* tetragonal silver indium selenide: r2SCAN (remark: doubtful: it includes the strain energy of another functional's geometry) heat of formation -0.5 eV per atom; vs experiment: formation enthalpy = -241.8 kJ/mol
* eta-AuSn4 (Ccce): r2SCAN (remark: doubtful: it includes the strain energy of another functional's geometry) heat of formation 0.0 eV per atom; vs experiment: AuSn4 (η, Aea2): formation enthalpy = -38.7 kJ/mol (273 K)
* FeNbTe3 (P21/m): SevenNet-l3i5 (machine-learned potential) (remark: doubtful: it includes the strain energy of another functional's geometry) heat of formation -0.3 eV per atom
* rock-salt SrO (Fm-3m): PBE (remark: doubtful: it includes the strain energy of another functional's geometry) heat of formation -2.7 eV per atom; vs experiment: formation enthalpy = -592 kJ/mol (NaCl type, 298 K)
* Al6VGaO12 (aluminum vanadium gallium oxide) (R3): SCAN (remark: doubtful: it includes the strain energy of another functional's geometry) heat of formation -3.1 eV per atom
* ordered AlP0.5As0.5 (Pm): r2SCAN heat of formation -0.7 eV per atom
* GaAlO3 (gallium aluminum oxide) (R3m), two-dimensional structure, 1L nanosheet: r2SCAN+D3(BJ) (remark: doubtful: it includes the strain energy of another functional's geometry) heat of formation -2.5 eV per atom
* Ga2Al2Se5S (Cm): PBEsol heat of formation -0.7 eV per atom